DFT results

Ru<sub>5</sub>PdAl<sub>6</sub> (space group Immm, #71) by r²SCAN -> interband ε<sub>2</sub> at 0.5 eV 69, interband ε<sub>2</sub> at 0.75 eV 23, interband ε<sub>2</sub> at 1 eV 13, interband ε<sub>2</sub> at 1.25 eV 8.1, interband ε<sub>2</sub> at 1.5 eV 6.1, interband ε<sub>2</sub> at 2 eV 7.2
ScMnRhPd (space group F-43m, #216) by r²SCAN -> interband ε<sub>2</sub> at 3 eV 11, interband ε<sub>2</sub> at 5 eV 10
Y<sub>4</sub>RuPt<sub>3</sub> (space group P4/mmm, #123) by r²SCAN -> interband ε<sub>2</sub> at 3 eV 7.3, interband ε<sub>2</sub> at 5 eV 11
Sr<sub>2</sub>AuIn<sub>7</sub> (space group P4mm, #99) by r²SCAN -> interband ε<sub>2</sub> at 3 eV 15, interband ε<sub>2</sub> at 5 eV 3.3
HfZr2As3 (space group Immm) by r²SCAN -> interband ε<sub>2</sub> at 3 eV 11, interband ε<sub>2</sub> at 5 eV 11
PdZr<sub>2</sub>Te<sub>4</sub> (space group C2/m, #12) by r2SCAN+rVV10 -> interband ε<sub>2</sub> at 3 eV 10, interband ε<sub>2</sub> at 5 eV 8.0
ZrTa2Si (space group Cmcm) by r²SCAN -> interband ε<sub>2</sub> at 3 eV 14, interband ε<sub>2</sub> at 5 eV 11
CuTe<sub>2</sub> (space group P-3m1, #164) by r2SCAN+rVV10 -> interband ε<sub>2</sub> at 0.5 eV 60, interband ε<sub>2</sub> at 0.75 eV 56, interband ε<sub>2</sub> at 1 eV 62, interband ε<sub>2</sub> at 1.25 eV 49, interband ε<sub>2</sub> at 1.5 eV 25, interband ε<sub>2</sub> at 2 eV 10
Hf<sub>2</sub>PS (space group R3m, #160) by r²SCAN -> interband ε<sub>2</sub> at 0.5 eV 36, interband ε<sub>2</sub> at 0.75 eV 37, interband ε<sub>2</sub> at 1 eV 35, interband ε<sub>2</sub> at 1.25 eV 26, interband ε<sub>2</sub> at 1.5 eV 27, interband ε<sub>2</sub> at 2 eV 22
CaNiZn (space group C2/m) by r²SCAN -> interband ε<sub>2</sub> at 0.5 eV 62, interband ε<sub>2</sub> at 0.75 eV 51, interband ε<sub>2</sub> at 1 eV 23, interband ε<sub>2</sub> at 1.25 eV 17, interband ε<sub>2</sub> at 1.5 eV 14, interband ε<sub>2</sub> at 2 eV 11
Sc<sub>2</sub>InP (space group R-3m, #166) by r²SCAN -> interband ε<sub>2</sub> at 0.5 eV 11, interband ε<sub>2</sub> at 0.75 eV 12, interband ε<sub>2</sub> at 1 eV 14, interband ε<sub>2</sub> at 1.25 eV 19, interband ε<sub>2</sub> at 1.5 eV 16, interband ε<sub>2</sub> at 2 eV 16
YRh4CuSn2 (space group R-3m) by r²SCAN -> interband ε<sub>2</sub> at 3 eV 16, interband ε<sub>2</sub> at 5 eV 7.3
BaAu<sub>4</sub>Sn (space group C2/m, #12) by r²SCAN -> interband ε<sub>2</sub> at 3 eV 8.3, interband ε<sub>2</sub> at 5 eV 5.2
TaW<sub>2</sub>Mo (space group F-43m, #216) by r²SCAN -> interband ε<sub>2</sub> at 3 eV 22, interband ε<sub>2</sub> at 5 eV 21
ZrSi<sub>2</sub> (space group Fddd, #70) by r²SCAN -> interband ε<sub>2</sub> at 0.5 eV 22, interband ε<sub>2</sub> at 0.75 eV 18, interband ε<sub>2</sub> at 1 eV 24, interband ε<sub>2</sub> at 1.25 eV 23, interband ε<sub>2</sub> at 1.5 eV 23, interband ε<sub>2</sub> at 2 eV 24
Li<sub>3</sub>Pt<sub>2</sub>P (space group I4<sub>1</sub>/amd, #141) by r²SCAN -> interband ε<sub>2</sub> at 3 eV 13, interband ε<sub>2</sub> at 5 eV 7.2